Computed values

Crystal; Space group; Theory; Result
Ga3SiCN3; Pm, No. 6; r2SCAN shifted to the HSE06 gap; "refractive index along the b axis at 589 nm 2.32; refractive index for 589 nm light polarised parallel to the c-axis 2.33; refractive index along the a axis at 589 nm 2.36"
C11H14ClN3O; P2_1, No. 4; r2SCAN+rVV10 shifted to the HSE06 gap; "refractive index for 589 nm light polarised parallel to the c-axis 1.68; refractive index along the b axis at 589 nm 1.82; index of refraction for 589 nm light polarized perpendicular to the bc-plane 1.98"
BiCrWO6; P4_2nm, No. 102; r2SCAN+U shifted to the HSE06 gap; "ordinary-ray index of refraction at a wavelength of 589 nm 2.66; refractive index for 589 nm light polarised parallel to the c-axis 2.77"
Sr3Al2Bi4; C2/c, No. 15; r2SCAN+rVV10 shifted to the HSE06 gap; "589 nm refractive index for polarization 19° off the c-axis 4.12; index of refraction at 589 nm along a principal axis tilted 18° from a 4.58; refractive index along the b axis at 589 nm 4.90"